Simulation summary

## W3Cr2N5 [P-6m2], neutral Cr vacancy (V_Cr), 40-atom cell, from the pure elements
r²SCAN results
remark: doubtful: the cells may be in different spin or electronic states, so their differences needn't come from the stated change
E_f: -2.1 eV

## cristobalite-type germanium oxide [P41212], (0 0 1)-oriented surface, 7.2 Å film
r²SCAN results
ionization potential (IP): 8.3 eV

## MgHg3Se2Te2 [Cmm2], S substituting for Se, 1 in 8
GW (G₀W₀@r2SCAN) results
calculated largest gap near EF: 0.433 eV
calculated HOMO-LUMO energy gap ΔEHL: 0.433 eV

## SrMoO4 (strontium molybdate) [Cmcm], (1 0 0)-oriented surface, 7.6 Å film
r²SCAN results
ionization potential (IP): 7.8 eV